F1 Gd1 O15 Zr7 [No. 1] / r2SCAN meta-GGA / density 6.01 g/cm3 / decomposition energy (negative if stable) 30 meV per atom / cohesive energy per atom 7.40 eV atom⁻¹
Au1 Ge1 Ni6 [No. 123] / r2SCAN meta-GGA / highest magnetic moment on any atom 0.64 μB / μ_0M_s 0.33 T / magnitude of the spin polarization at the Fermi level 65 % / energy of the lowest non-ferromagnetic order relative to the ferromagnetic state 22 meV per magnetic atom